Simulation summary

SiO2: α-quartz with 2 C and 1 N added, and 2 O removed, in charge state +1, structure 73b4ea
functional: PBEsol
E − E_start: -1.26 eV

Sr7Ni5Ga2O20 (No. 5)
functional: r2SCAN+U
calculated density: 5.52 g/cm³
formation energy ΔE_cp relative to the most competing phases: 36 meV per atom

B(CCC(F)(F)F)Cl2, 100 °C
functional: B3LYP-D3(BJ)
energy change for the reaction on oxide: -0.67 eV

KCd2As2 (No. 164)
functional: r2SCAN
formation energy per atom: -0.34 eV/atom

NaCaVO4 (Cmcm), start: HSE06
functional: G0W0 from HSE06
smallest direct quasiparticle gap from G0W0 on top of HSE06: 6.77 eV
excess of the smallest direct quasiparticle bandgap over the fundamental one in one-shot GW from HSE06: 0.00 eV

Cu: the Cu(100) surface with 2 Cu and 1 Si added, structure 41e3da
functional: r2SCAN
E − E_start: -0.71 eV

Th2BiSb3 (No. 115)
functional: r2SCAN+rVV10
formation energy per atom: -0.89 eV/atom

Ga2Al2SeS5 (No. 7), (0 1 0) slab
functional: r2SCAN+rVV10
electron affinity E_ea calculated with a semilocal XC functional: 3.62 eV
ionisation potential from a semi-local functional: 6.14 eV

β-ZrNBr
functional: r2SCAN+rVV10
formation energy per atom: -1.94 eV/atom

AcOBr (P4/nmm), (001) surface
functional: r2SCAN+rVV10
ionization energy: 7.16 eV

Si-containing Ge(001) at −1.3% strain in equilibrium with a reservoir of Sb at Δμ = −0.04 eV
functional: r2SCAN
surface energy (E_surf): 0.273 J m-2
Δμ at which the surface clears: -0.814 eV
average surface stress τ_avg: 0.0710 N/m
absolute chemical potential offset from the nearest phase boundary: 0.77 eV
E_segr: 0.0568 eV

LuSiCN (No. 166)
functional: r2SCAN
calculated density: 7.79 g/cm³
atomisation energy per atom: 6.19 eV/atom
N(E_F): 0.14 per eV per atom

BaMgZnCl6 (No. 7)
functional: r2SCAN+rVV10
cell volume per atom: 25.6 A^3/atom

Si: the Si(001) surface with 2 O and 4 H added, and 2 Si removed, structure 1caa3c
functional: PBEsol
E − E_start: -5.47 eV

ThZnAsN (No. 166), (0001) slab
functional: r2SCAN+rVV10
ionisation potential from a semi-local functional: 4.54 eV
electron affinity E_ea calculated with a semilocal XC functional: 3.57 eV

LiBiCr2O8 (No. 146)
functional: r2SCAN+rVV10
magnetic moment per atom: 0.00 μB/atom